{"formula": "reaction Mo(CH2CHCHCH2)3(g) + 16/3 O3(g) → Mo(s) + CH2CHCHCH2(g) + 8 CO2(g) + 6 H2(g)", "xc": "ωB97M(2) with measured sublimation enthalpies", "remark": "the same calculation in ωB97M-V missed its lab check", "enthalpy of reaction at 298 K [eV]": -44.13}
{"formula": "reaction Ru(C2H5)Cp(CO)2(g) + 16 O3(g) → Ru(s) + 9 CO2(g) + 5 H2(g) + 16 O2(g)", "xc": "ωB97M-V with measured sublimation enthalpies", "remark": "this method missed its lab check", "enthalpy of reaction at 298 K [eV]": -64.31}